DFT results

1. NaLiNi(PO4)F (P21/c): r²SCAN+U Curie temperature 1.6 K, mean field temperature 7.1 K, Curie Weiss temperature 7.1 K, magnon bandwidth 3.6 meV